DFT results

C(ads) as an atomic adsorbate on Al-terminated Al3Ta(110); rev-vdW-DF2; shortest C-Al distance (adsorbate C, surface Al) 1.98 Å; shortest C-Ta distance (adsorbate C, surface Ta) 2.03 Å
CH2 adsorbed on the Al/Ni termination of NiAl(110); rev-vdW-DF2; shortest C-Al distance (adsorbate C, surface Al) 1.98 Å; shortest C-Ni distance (adsorbate C, surface Ni) 2.03 Å; maximum C-H bond length within the adsorbate 1.14 Å
surface-bound CH3N(CH2)CH3 on aluminum-terminated RuAl(100); rev-vdW-DF2; shortest C-Al distance (adsorbate C, surface Al) 2.06 Å; shortest N-Al distance (adsorbate N, surface Al) 2.14 Å; maximum C-N bond length within the adsorbate 1.54 Å
surface-bound CH3CH2C on aluminum-terminated Al3Ti(110); rev-vdW-DF2; shortest C-Al distance (adsorbate C, surface Al) 2.00 Å; shortest C-Ti distance (adsorbate C, surface Ti) 2.07 Å; carbon–carbon bond length in the adsorbate 1.53 Å; maximum C-H bond length within the adsorbate 1.11 Å
chain-C6 adsorbed on Al-terminated θ-CuAl2(001), chain-C6: a chain of bare carbon atoms; rev-vdW-DF2; shortest C-Al distance (adsorbate C, surface Al) 1.95 Å; maximum C-C bond length within the adsorbate 1.38 Å
atomic C adsorbed on Al/Sc-terminated Al3Sc(111) precovered with 13.8 Al per nm², slab cell with a surface area of 1.16 nm²; rev-vdW-DF2; shortest C-Al distance (adsorbate C, surface Al) 1.93 Å; shortest C-Sc distance (adsorbate C, surface Sc) 2.44 Å